Simulation summary

Q: What does HSE06 ΔSCF on r2SCAN+rVV10 geometries give for a Cl atom (bonded to Hf of the surface) of reacted WCl6 (split into Cl5W (on Hf and O) and Cl (on Hf)) on amorphous HfO2 surface with OH at an areal density of 6.7 nm⁻² (surface coverage 0.84 nm⁻²) (remark: not checked against measurements; one small patch, and a learned potential made the glass; other products may be lower)?
A: The EB(Cl 2p3/2) − EB(Cl 2p3/2, Cl bonded to W in WCl6 gas) is -3.11 eV.